Formula, Symmetry, Case, Method, Result
LaLuO3, P3m1, -1% biaxial strain in the (0001) plane, DFT-PBEsol, lattice parameter a 3.710 Å; lattice constant c 5.942 Å; mass per unit volume 8.483 g/cm3; average distance from each atom to its closest neighbor 2.268 Å; shortest bond length from La to its first coordination sphere 2.311 Å; longest La bond length in the first coordination shell 2.636 Å
Co4GeTi, P-6m2, under 20 GPa pressure, DFT-PBE, lattice parameter a 3.940 Å; lattice constant c 4.832 Å; mass per unit volume 9.106 g/cm3; average distance from each atom to its closest neighbor 2.321 Å; shortest bond length from Ge to its first coordination sphere 2.275 Å; longest Ge bond length in the first coordination shell 2.575 Å
Sn2MgO3, -, 2D sheet, DFT-PBE, lattice parameter a 5.517 Å; lattice parameter b 16.56 Å; average distance from each atom to its closest neighbor 2.124 Å; thickness d from the bottommost to the topmost atom 2.266 Å
In3PSb2, I4/mmm, +0.8% uniaxial strain along [001], DFT-PBE, lattice parameter a 4.205 Å; lattice constant c 18.11 Å; mass per unit volume 6.419 g/cm3; average distance from each atom to its closest neighbor 2.846 Å; shortest bond length from P to its first coordination sphere 2.703 Å; longest P bond length in the first coordination shell 2.973 Å